Computed values

When KMnF$_{4}$ (potassium tetrafluoromanganate(III)) in P-1 is calculated with DFT (PBEsol), the calculated band-gap energy is 2.03 eV.
When CsReCl$_{4}$ in I4/mcm is calculated with a study of an altermagnet's splitting in HSE06 (with r²SCAN+rVV10's k-mesh correction), the average altermagnetic spin splitting (HSE06) is 0.030 eV.
When Rb$_{2}$HgPdCl$_{6}$ in I4/mmm is calculated with r²SCAN+rVV10, the calculated density is 4.12 g/cc, the energy above the convex hull of competing phases is 20 meV per atom and the cohesive energy is 2.89 eV/atom.
We ran r²SCAN+rVV10 on ordered Ta$_{1.5}$Nb$_{0.5}$Se in P4mm and found that its volume per atom is 18.9 Å³/atom.
We ran DFT (r2SCAN) on KLiTl$_{2}$O$_{4}$ in I-42m and found that its volume per atom is 16.5 Å³/atom.
When KAu$_{3}$Se$_{2}$ in P-3m1 (compare: mixture) is calculated with LDA against the same mixture, the ΔE$_{LDA}$ vs. competing-phase mixture is 64 meV per atom.
We ran DFT (r2SCAN) on Fe$_{3}$Be$_{2}$Ge in P-3m1 (no spin) and found that its E$_{f}$ is 0.23 eV/atom.
When Li$_{5}$Al$_{3}$V$_{2}$O$_{10}$ in C2/m is calculated with r²SCAN+U, the calculated density is 3.78 g/cc and the energy above the convex hull of competing phases is 50 meV per atom.
We ran DFT (PBE) on ScZr$_{2}$ in I4/mmm and found that its net spin moment is 0.00 μB per atom.
We ran DFT (PBE) on TiW$_{4}$C$_{5}$ in R-3m and found that its E$_{f}$ is -0.27 eV/atom.
We ran DFT (r2SCAN) on LiBa$_{4}$SbSe$_{3}$ in P6$_{3}$/mmc and found that its calculated density is 4.80 g/cc, its energy above the convex hull of competing phases is 6 meV per atom and its cohesive energy is 4.18 eV/atom.
We ran DFT (r2SCAN) on Ta2FeSi2 in Immm and found that its net spin moment is 0.33 μB per atom.
When ScAlTe3 in R3m is calculated with rev-vdW-DF2, the calculated density is 4.92 g/cc and the energy above the convex hull of competing phases is 7 meV per atom.
We ran DFT (PBE) on HfRu$_{2}$Be$_{3}$ in P6/mmm and found that its volume per atom is 12.8 Å³/atom.
When CrVO$_{3}$ in R-3 is calculated with r²SCAN+U+rVV10, the calculated direct gap E$_{g}$^dir is 1.22 eV.
We ran DFT (r2SCAN) on Fe$_{3}$Co$_{4}$Ga in Im-3m and found that its calculated band-gap energy is 0.00 eV.
When Na2SrSbH in P4/mmm is calculated with hybrid DFT (HSE06), the E$_{f}$ is -0.64 eV/atom.
When TlTaO$_{3}$ in Ima2 is calculated with DFT (r2SCAN), the calculated density is 9.53 g/cc and the cohesive energy is 6.19 eV/atom.
When LiYZrO$_{4}$ in Pbcm is calculated with DFT (r2SCAN), the net spin moment is 0.00 μB per atom.
We ran DFT (PBE) on hexagonal K3Cu2AuTe3 in No. 194 and found that its volume per atom is 31.0 Å³/atom.
When triclinic Mn2RhTiO6 in No. 1 is calculated with r²SCAN+U, the calculated density is 5.53 g/cc.
When CuIn$_{5}$Se$_{4}$S$_{4}$ in F-43m is calculated with r²SCAN+rVV10, the calculated density is 5.48 g/cc, the energy above the convex hull of competing phases is 12 meV per atom, the cohesive energy is 3.57 eV/atom and the density of states at the Fermi level is 0.04 per eV per atom.
We ran DFT (PBE) on BiCrOS$_{2}$ in Pnma and found that its maximum local magnetic moment is 2.29 μ_B, its saturation magnetization is 0.00 T and its energy gain of the FM state over the most stable alternative spin configuration is -20 meV per magnetic atom.
We ran hybrid DFT (HSE06) on Ba$_{2}$ZnF$_{6}$ in I4/mmm and found that its calculated direct gap E$_{g}$^dir is 8.15 eV and its calculated density is 5.44 g/cc.